Calculated properties

When ordered Sn0.125Ge0.125Si0.75 (P-42m, no. 111) (at a pressure of 6 GPa) is calculated with PBE0, the computed band gap is 1.3 eV.
We ran DFT-PBEsol on HfSiO4 (F-43m, no. 216) (-0.75% equibiaxial strain in (001)) and found that its computed band gap is 5.8 eV. In experiments on unstrained HfSiO4 (amorphous), the band gap is 6.0 eV.
When Zr6CO (P312, no. 149) is calculated with DFT-r2SCAN, the computed band gap is 0.0 eV.
We ran DFT-HSE06 on FeAlNP (P3m1, no. 156) (using the FeAlNAs cell parameters) and found that its computed band gap is 0.0 eV.
When LiBr (P6_3/mmc, no. 194) is calculated with GW (G0W0 from PBE), the computed band gap is 7.0 eV. In experiments on LiBr (Fm-3m), the band gap is 7.9 eV.
We ran DFT-PBE on WCrSe4 (P-6m2) and found that its computed band gap is 0.4 eV.
When LiAlZr2Se6 (Pmm2) (at 2 GPa) is calculated with DFT-PBEsol, the computed band gap is 0.6 eV.
When zinc-blende GaAs (F-43m, no. 216) is calculated with HSEsol, the computed band gap is 1.4 eV. When it is measured, the band gap is 1.5 eV (zincblende).
When NiAl6 (R-3m, no. 166) (-2.4% equibiaxial strain in (0001)) is calculated with DFT-PBEsol, the computed band gap is 0.0 eV.
When HfZrGe2O8 (I-4m2, no. 119) is calculated with PBE0@PBE, the computed band gap is 7.0 eV.
When LuNbO4 (Cmmm) is calculated with HSE06@PBE, the computed band gap is 4.2 eV.
We ran DFT-PBEsol on LuBiAl2O6 (P4/mmm) and found that its computed band gap is 2.4 eV.
We ran r2SCAN+rVV10 on CdSn2ZnO4 (I4mm, no. 107) and found that its computed band gap is 1.0 eV.
When As2AlB3N6 (P3m1, no. 156) (at a pressure of 2 GPa) is calculated with r2SCAN+D3(BJ), the computed band gap is 0.0 eV.
We ran HSE06@PBE on CdPSe3 (R-3, no. 148) ((0001)-plane biaxial strain: +2%, cell clamped out of plane) and found that its computed band gap is 1.8 eV. When unstrained CdPSe3 (rhombohedral, R-3) is measured, the band gap is 2.28 eV.
When fluorite ZrO2 (at a pressure of 3 GPa) is calculated with PBE0, the computed band gap is 5.8 eV. As measured, ZrO2 (cubic fluorite, Fm-3m) at ambient pressure has a band gap of 5.8 eV (indirect).
When NbMoN2 (Cm, no. 8) (-1% equibiaxial strain in (001)) is calculated with revPBE, the computed band gap is 0.0 eV.
We ran DFT-PBEsol on an ultrathin sheet of TiSnSe4 (biaxial in-plane strain ε = +4%) and found that its computed band gap is 0.0 eV.
When MgBe2As2 (P-3m1, no. 164) is calculated with HSE06@PBE, the computed band gap is 0.9 eV.
We ran HSE06@PBE on Hf3SnO8 (P-4m2, no. 115) and found that its computed band gap is 4.2 eV.
We ran DFT-r2SCAN on an ultrathin sheet of ordered SnSe0.25S1.75 and found that its computed band gap is 1.7 eV.
When MgCuZn4O6 (P3m1, no. 156) (+1.5% equibiaxial strain in (0001)) is calculated with DFT-PBE, the computed band gap is 0.0 eV.
When In2NiSn (Fm-3m, no. 225) is calculated with DFT (LDA), the computed band gap is 0.0 eV.
When Mg3H4O5 (P-3m1, no. 164) is calculated with r2SCAN+D4, the computed band gap is 4.8 eV.